crystal	case	method	remark	result
Mo(321) surface reaction H* + AlF* → HF* + Al*	-	harmonic transition-state theory on r2SCAN+rVV10//rev-vdW-DF2	the same calculation in rev-vdW-DF2 missed its lab check on barriers	log10 of the forward rate constant in s⁻¹ (200 °C, per site at unit coverages) -13.2; log10 of the forward rate constant in s⁻¹ (300 °C, per site at unit coverages) -8.6; log10 of the forward rate constant in s⁻¹ (400 °C, per site at unit coverages) -5.3; log10 of the backward rate constant in s⁻¹ (300 °C, per site at unit coverages) 9.7
Ru(CH3C(O)CHC(CH2)O)(acac)(ads) → Ru(acac)(ads) + CH3C(O)CHC(CH2)O(ads) on Ru(0001)	acac: acetylacetonate	harmonic transition-state theory on optB88-vdW//rev-vdW-DF2	the same calculation in rev-vdW-DF2 missed its lab check on barriers; the barrier may be too low, as DFT didn't follow the whole path; DFT didn't follow the whole path; an earlier saddle may be higher	log10 of the forward rate constant in s⁻¹ (200 °C) -0.4; log10 of the forward rate constant in s⁻¹ (300 °C) 2.0; log10 of the forward rate constant in s⁻¹ (400 °C) 3.7; log10 of the backward rate constant in s⁻¹ (300 °C, per site at unit coverages) 2.2